monoclinic Ti₂TaNbCu₈ [C2/m, no. 12]; r2SCAN; crystallographic density Dx: 9.200 g/cm^3; mean nearest-neighbour distance: 2.477 angstrom; lattice parameter along the a axis: 8.485 angstrom; unit cell dimension b: 5.084 angstrom; c: 8.483 angstrom; β (conventional cell): 120.0 deg